DFT results

At the r²SCAN level, an O atom (neighbours Ga at 1.84 Å (which has 3 O), Zn at 1.96 Å (4 O), Zn at 1.97 Å (4 O), Zn at 2.16 Å (4 O); 2.79 Å from the defect) at an O vacancy (charge +1; the missing O was bonded to 2 Ga and 2 Zn; nearest metals Ga at 1.8 Å, Ga at 1.9 Å, Zn at 2.5 Å, Zn at 2.7 Å and Zn at 3.3 Å) in amorphous 1:1:4 indium-gallium-zinc oxide (remark: a learned potential made the glass; it may ionize in a larger cell; this form is never the stable one in HSE06) shows a s-orbital spin population in the atom's PAW sphere of 0.006 electrons and an atomic p spin population (PAW sphere) of 0.047 electrons.

According to r²SCAN, a Zn atom (neighbours O at 1.90, 1.99 and 2.12 Å; nearest metal In at 2.96 Å; 2.27 Å from the defect) at an O vacancy (charge +1; the missing O was bonded to 1 In and 3 Zn; nearest metals In at 1.9 Å, Zn at 2.3 Å, Zn at 2.3 Å, Zn at 2.5 Å and Ga at 3.8 Å) in amorphous InGaZnO4 with a low mass density of 5.24 g cm⁻³ (remark: a learned potential made the glass; this form is never the stable one in HSE06) has a s-orbital spin population in the atom's PAW sphere of 0.022 electrons, an atomic p spin population (PAW sphere) of 0.015 electrons and a d component of the site-projected spin magnetisation (PAW sphere) of 0.012 electrons.

According to r²SCAN, a Ga atom (neighbours O at 1.82, 1.83 and 1.89 Å; nearest metal Ga at 2.66 Å; 4.67 Å from the defect) with the most spin in its sphere at an O vacancy holding one H (charge 0; as H on metal; the missing O was bonded to 2 Ga and 2 Zn; nearest metals Zn at 1.8 Å, Ga at 1.9 Å, Zn at 2.2 Å, Ga at 2.3 Å and Ga at 3.2 Å) in amorphous oxide of Ga and Zn in the atomic ratio 5:1 (remark: a learned potential made the glass; this form is never the stable one in HSE06) has a s-orbital spin population in the atom's PAW sphere of 0.082 electrons, an atomic p spin population (PAW sphere) of 0.103 electrons and a d component of the site-projected spin magnetisation (PAW sphere) of 0.017 electrons.

According to HSE06 on r²SCAN geometries, an H atom (neighbours Zn at 1.73 Å (which has 4 O), Zn at 1.80 Å (4 O); nearest O at 2.47 and 2.67 Å) at interstitial H (charge 0; as H on metal; nearest metals Zn at 1.7 Å, Zn at 1.8 Å, Zn at 3.0 Å, Zn at 3.2 Å and Zn at 3.3 Å) in amorphous oxide of Ga and Zn in the atomic ratio 1:5 (remark: a learned potential made the glass; this form is never the stable one in HSE06) has a s-orbital spin population in the atom's PAW sphere of 0.194 electrons.

According to r²SCAN, an H atom (neighbours Ga at 1.69 Å (which has 3 O), Zn at 1.71 Å (3 O); nearest O at 2.73 and 2.81 Å) at an O vacancy holding one H (charge 0; as H on metal; the missing O was bonded to 2 Ga and 1 Zn; nearest metals Zn at 1.6 Å, Ga at 1.8 Å, Zn at 3.0 Å, Ga at 3.0 Å and Zn at 3.4 Å) in amorphous oxide of Ga and Zn in the atomic ratio 1:2 (remark: a learned potential made the glass; this form is never the stable one in HSE06) has a s-orbital spin population in the atom's PAW sphere of 0.001 electrons.

According to r²SCAN, an In atom (neighbours O at 2.06, 2.09, 2.29 and 2.30 Å; H at 1.79 Å; nearest metal Zn at 3.14 Å; 1.79 Å from the defect) at an O vacancy holding one H (charge 0; as H on metal; the missing O was bonded to 4 In; nearest metals In at 2.1 Å, In at 2.1 Å, In at 2.6 Å, In at 2.6 Å and In at 2.9 Å) in amorphous In-Ga-Zn oxide (In:Ga:Zn = 3:1:1) (remark: a learned potential made the glass; it may ionize in a larger cell; this form is never the stable one in HSE06) has a s-orbital spin population in the atom's PAW sphere of 0.014 electrons, an atomic p spin population (PAW sphere) of 0.015 electrons and a d component of the site-projected spin magnetisation (PAW sphere) of 0.002 electrons.

According to LAK on r²SCAN geometries, a Zn atom (neighbours O at 1.90, 1.94, 1.95 and 2.03 Å; nearest metal Zn at 2.92 Å; 4.0 Å from the defect) at an O vacancy holding two H (charge +1; as two H on metals; the missing O was bonded to 1 In and 3 Zn; nearest metals In at 1.9 Å, Zn at 2.1 Å, Zn at 2.2 Å, Zn at 2.4 Å and In at 3.3 Å) in amorphous oxide of In and Zn in the atomic ratio 1:3 (remark: a learned potential made the glass; the structure isn't a minimum in HSE06; this form is never the stable one in HSE06) has a s-orbital spin population in the atom's PAW sphere of -0.003 electrons, an atomic p spin population (PAW sphere) of 0.000 electrons and a d component of the site-projected spin magnetisation (PAW sphere) of 0.016 electrons.

According to HSE06 on r²SCAN geometries, an In atom (neighbours O at 2.12, 2.17, 2.20, 2.24, 2.26 and 2.34 Å; nearest metal Zn at 3.09 Å; 5.13 Å from the defect) at an O vacancy (charge +1; the missing O was bonded to 3 In; nearest metals In at 2.1 Å, In at 2.5 Å, In at 2.6 Å, In at 3.1 Å and In at 3.3 Å) in amorphous In-Zn oxide (In:Zn = 5:1) (remark: a learned potential made the glass; it may ionize in a larger cell; this form is never the stable one in HSE06) has a s-orbital spin population in the atom's PAW sphere of 0.009 electrons, an atomic p spin population (PAW sphere) of 0.003 electrons and a d component of the site-projected spin magnetisation (PAW sphere) of 0.000 electrons.